Simulation summary

tetragonal CsKCl$_{2}$ in P4/mmm, no. 123 was studied in r2SCAN (remark: doubtful: the cell and its end members may not have kept one structure), where its ΔH$_{mix}$ relative to CsCl (Pm$\bar{3}$m) and KCl (Pm$\bar{3}$m) equals 39.50 meV per atom.